DFT results

r2SCAN predicts that Zr-doped Cu Σ5 (210)[001] symmetric tilt grain boundary (fcc) (solute concentration at the boundary of 1 atom/0.86 nm²) (remark: this method missed its lab check) has a segregation energy from a substitutional site in bulk Cu (negative if bound) (most stable site) of -1.11 eV.